{"formula": "reduced-density amorphous InGaZnO4 (ρ = 5.24 g cm⁻³)", "case": "O atom (bonded to 2 In and 1 Zn at 1.89 to 2.06 Å), quenched structure 3, no defects", "xc": "HSE06 on r2SCAN geometries", "remark": "such values missed their lab check; a learned potential made the glass", "oxygen-17 quadrupolar coupling C_Q [MHz]": 4.22}